Simulation summary

With r²SCAN, we obtain for F on O's site in amorphous InGaZnO4 (charge +1, as a fluoride ion, with F bonded to Zn at 2.09 Å, Ga at 2.19 Å, In at 2.20 Å) (remark: a learned potential made the glass) an ω_max of the defect (harmonic, host fixed) of 342 1/cm and a Bader partial charge on that fluorine of -0.79 e.